First-principles data

Si: the Si(001) surface with 1 Hf, 1 N and 1 H added, and 1 Si removed, structure aa85fb
functional: PBEsol
relative energy (starting structure = 0): 0.30 eV

HfO2: monoclinic HfO2 with 1 F, 1 La and 1 O added, and 1 Hf removed, in charge state −2, structure aca6ce
functional: PBEsol
relative energy (starting structure = 0): 0.32 eV